DFT results

Cl substituting for Si at the coincidence interface of B20 CoSi(001) with Ti(0001) (replacing one Si atom 0.3 Å from the interface, one solute per 1.15 nm², 6:15 commensurate surface cells, twist angle 0°, in-plane strains of 3.4% and -0.5% in Ti) was studied in r²SCAN (remark: not checked against measurements; an idealized interface, with no sites tried inside the Ti; the partner has distorted; a lower structure may exist; a lower, rearranged form isn't counted; the host has moments that may be an artifact; the interface was relaxed in a higher electronic state), where its energy change on moving the solute from a substitutional site in bulk CoSi to the segregation site equals -2.70 eV.